Al2MoTi3 (space group P-3m1, trigonal) was studied in DFT (r2SCAN), where its magnetization M equals 0.0 μB/atom.